Calculated properties

Task: estimate the r2SCANh result for brizziite (sodium antimonate).
Answer: static dielectric constant 7.2